[DFT-PBEsol] Ta (Im-3m), r2SCAN structure: Fermi velocity averaged over the Fermi surface = 6.78 ×10⁵ m/s
[DFT-PBEsol] Si substituting for Ni at the coincidence interface of Si-terminated NiSi2(111) with Ta-terminated WC-type TaN(0001), antisite areal density 1/0.88 nm⁻², 7:12 coincidence-site supercell, twisted by 10.9°, with -1% and -1% strain on TaN (remark: the same calculation in r2SCAN missed its lab check; an idealized interface, with no sites tried inside the TaN; the conductor would break within itself first): Rice–Wang ΔW per antisite atom segregated to the TaN fracture surface (negative if embrittling) = 0.33 eV
[ωB97M-V//ωB97X-D3(BJ)] gas-phase dissociative electron attachment e⁻ + Si(nBu)F2 → SiF2⁻ + nBu (remark: not checked against measurements): 0 K thermochemical threshold energy = 1.29 eV
[ωB97M-V//ωB97X-D3(BJ)] gas-phase dissociation SiF2(OSiMe3)⁻ → SiF2 + OSiMe3⁻ (remark: not checked against measurements): dissociation energy at 0 K = 2.82 eV
[ωB97X-D3(BJ)] gaseous GeI3, name: triiodogermyl radical: stockholder (Hirshfeld) charge on Ge = 0.20 e, per-atom I Hirshfeld charge = -0.07 e, Hirshfeld ρ_s(Ge) = 0.48, Hirshfeld spin population on each I atom = 0.17
[rev-vdW-DF2] MoBr4 on N/Mo(110) at an N precoverage of 8.0 atoms/nm², cell cross-section 1.12 nm^2 (remark: the layer rearranges into a higher form than its reference, and a lower one may exist; an adsorbed state may be short-lived; it may split as it lands): net QTAIM charge on the adsorbate = -0.58 e, change in surface work function after adsorption = 0.23 eV, highest harmonic vibrational frequency of the adsorbate = 290 cm⁻¹
[DFT-PBEsol] polar orthorhombic (Pca21) HfO2 with Ti on 6.25% of the cation sites, film orientation (111), biaxial strain -3%, alloy model: one Hf30Ti2O64 SQS, domain state: single, tensor axes: 1 = long axis, 3 = P direction from the fluorite reference (remark: not checked against measurements): C11 = 455 GPa, C22 = 416 GPa, C33 = 386 GPa, C23 = 142 GPa, C13 = 147 GPa, C12 = 194 GPa
[DFT-PBEsol] polar orthorhombic (Pca21) Hf0.5Zr0.5O2 with Ti on 6.25% of the cation sites, (001)-oriented film at -1% biaxial strain, single Hf15Zr15Ti2O64 special quasirandom structure (remark: not checked against measurements): a = 5.181 Å, unit-cell dimension along the b axis = 4.964 Å, lattice parameter c = 5.073 Å
[rev-vdW-DF2] Si-terminated hexagonal MoSi2(10-11) with adsorbed CH3CH2CH: shortest interfacial C–Si bond, adsorbate C to surface Si = 1.91 Å, adsorbate C–H bond length = 1.10 Å, C–C bond distance in the adsorbate = 1.53 Å
[HSE06 on r2SCAN+rVV10 geometries] planar-constrained hexagonal h-AlN with 4.17% of the cations replaced by B, in-plane cell vectors of the wurtzite phase's (0001) plane scaled by -1% biaxial strain, one special quasi-random Al46B2N48 cell (remark: not checked against measurements): anion-aligned VBM shift from the wurtzite film = 1.35 eV, conduction-band edge referenced to that of the wurtzite film, with anion-site alignment = 0.41 eV
[B3LYP-D4/C-PCM with no outer waters] [Cu(OH)4]- in aqueous media, four-coordinate square planar, total spin 0: r(Cu-OH) = 1.837 Å
[DFT-r2SCAN] GaP, Mo(i) defect (remark: the spin is unsure; a lower state may be missing): N_unpaired (q = +2) = 2, N_unpaired (q = +1) = 1, N_unpaired (q = 0) = 0.0, Mo local moment for q = +2 (PAW sphere) = 1.35 μB, Mo local moment for q = +1 (PAW sphere) = 0.69 μB
[ωB97M-V without VV10//ωB97X-D3(BJ)] gaseous Ge(OMe), name: methoxogermanium: μ_tot = 1.07 D
[DFT-r2SCAN] amorphous InGaZnO4 (cooled at 270 K/ps), O atom (bonded to 1 In and 2 Ga; to 2 In and 1 Ga without the defect; 2.38 Å from the defect) at an O vacancy (charge +2; the missing O was bonded to 1 In and 2 Ga; nearest metals Ga at 1.6 Å, Ga at 2.1 Å, In at 2.3 Å, In at 3.3 Å and Zn at 3.6 Å) (remark: such values missed their lab check; a learned potential made the glass; includes a lasting rearrangement of the glass): oxygen-17 quadrupolar coupling C_Q = 4.11 MHz, asymmetry parameter of the nuclear quadrupole interaction = 0.66
[HSE06+D3(BJ)//r2SCAN+rVV10] cluster of 4 Ti atoms on α-cristobalite SiO2(101) with 4.9 surface F per nm², minimum-energy configuration found, non-reacted with the surface (remark: the same calculation in r2SCAN+rVV10 missed its lab check; may include a change of the surface itself; rests on an intact structure that is metastable against reacting with the surface; its magnetic state differs between methods; the flat form isn't level): average adatom–adatom binding energy per atom of the cluster, isolated-adatom reference (positive = attractive) = 1.86 eV, E_b = (E_slab + n E_atom − E_cluster/slab)/n = 2.23 eV, fragmentation energy, N → 2 + 2 atoms, both fragments adsorbed = 2.50 eV
[DFT-r2SCAN] non-crystalline In-Ga oxide of metal composition In:Ga = 1:2, In atom (bonded to 5 O; 2.71 Å from the defect) at an O vacancy (charge +2; the missing O was bonded to 1 In and 2 Ga; nearest metals Ga at 1.8 Å, Ga at 2.2 Å, In at 2.7 Å, Ga at 3.5 Å and Ga at 3.5 Å) (remark: such values missed their lab check, which had only other elements; a learned potential made the glass; includes a lasting rearrangement of the glass): indium-115 quadrupolar coupling C_Q = 347 MHz, asymmetry parameter of the nuclear quadrupole interaction = 0.39
[r2SCAN+rVV10] clean Cu(111), MoCl5 adsorbed on a full inhibitor layer of acetic acid (bound by AcOH → C2H3O2* + ½ H2; 6.7 per nm²), simulation cell cross-section 1.48 nm² (remark: the adsorbed precursor is ionized, so this holds only at about one per cell): minimum interatomic distance between Mo of the adsorbed molecule and H of the inhibitor layer = 3.07 Å, height of the precursor Mo atom above the topmost heavy atom of the undisturbed layer = 3.3 Å, net Bader charge of the adsorbed molecule = -0.64 e
[transition-state theory on ωB97M-V//r2SCAN+rVV10] otherwise H-passivated Si(001)-2×1 surface, reaction Cl* + H* → HCl(g) (recombinative desorption) with one atom from each of two neighbouring top atoms that aren't dimerised (SiH-Cl and SiH-H), periodic surface cell, 2.36 nm² (remark: r2SCAN+rVV10 missed its lab check on barriers; a lower path may exist): log10 of the rate constant in s⁻¹ at 400 °C = -4.3, log10 of the rate constant in s⁻¹ at 600 °C = -0.4, log10 of the rate constant in s⁻¹ at 800 °C = 2.1, log10 of the rate constant in s⁻¹ at 1000 °C = 3.9
[a collision-limit estimate on ωB97M(2)//PBE0-D3(BJ)] the gas-phase reaction Zr(NMe2)3(iPr-amd) → Zr(NMe2)3 + iPr-amd, iPr-amd: N,N'-diisopropylacetamidinato (remark: not checked against measurements): maximum possible log10 k∞ at 200 °C, k∞ in s⁻¹ = -29.8, maximum possible log10 k∞ at 300 °C, k∞ in s⁻¹ = -20.9, maximum possible log10 k∞ at 400 °C, k∞ in s⁻¹ = -14.6
[RPBE on rescaled r2SCAN geometries] additional Cl atom in a-Ta36Si14N50, in one cell, at the highest saddle of the easiest endless path, with nearby atoms Si 2.12, N 2.29, Ta 2.45, Ta 2.85, Ta 3.09 Å away, without zero-point energy (remark: not checked against measurements; for H in metallic glasses such barriers are mostly above the measured ones; a learned potential made the glass): per-atom activation energy of the permeation coefficient with Cl2 gas as the reference state = 4.10 eV
[rev-vdW-DF2] the reaction TiBr4* + SiH3* → TiBr3* + SiH3Br* on Si-terminated TiSi(210) (axes b < c < a): length of the breaking Ti-Br bond in the transition state = 3.58 Å, d_TS(Br-Si), forming bond = 3.03 Å, abs(ν_imag) at the TS, rigid slab = 60 cm⁻¹, q_Bader(ads) at the TS = -1.17 e, ZPVE correction to the forward barrier height = 0.01 eV
[scalar-relativistic r2SCAN] an isolated pair of neutral Co and Pt atoms, lowest electronic state found, relative to the separate atoms (remark: not checked against measurements; r2SCAN's free Co atom has a configuration that isn't the lowest in CCSD(T); lacks spin-orbit coupling, which matters here): pair interaction energy at an interatomic distance of 1.6 Å = 4.693 eV, pair interaction energy at an interatomic distance of 1.8 Å = -0.873 eV, pair interaction energy at an interatomic distance of 2 Å = -2.959 eV
[RPBE//rev-vdW-DF2] reaction Co(EtCp)* → Co* + (EtCp)* on Si-terminated CoSi2(111) (remark: no saddle was found on the path): forward barrier on the proposed reaction coordinate, measured from the adsorbed reactant = 1.47 eV
[r2SCAN+rVV10] clean Ru(0001), reaction Ti(NMe2)4 → C8H23N4Ti* + H* (by C-H scission; Ti(NMe2)4 = tetrakis(dimethylamido)titanium) at a full inhibitor layer of (dimethylamino)trimethylsilane (bound by SiMe3(NMe2) → SiC5H14N* + ½ H2; 1.9 per nm²), simulation cell cross-section 1.57 nm² (remark: the inhibitors move aside, over an unknown barrier): reacting C–H bond distance at the saddle point = 1.62 Å, reacting H–Ru bond distance at the saddle point = 1.70 Å, reacting C–Ru bond distance at the saddle point = 2.42 Å